Calculated properties

compound; symmetry; system; functional; only stable charge [e]
GaAlSb2; P-4m2; As on Sb's site, an ordered alloy; DD-RSH-CAM; 0.00
Al4Sb3As; P-43m; Y atom occupying an Al lattice site (Y_Al), ordered phase of the alloy; HSE06; 0.00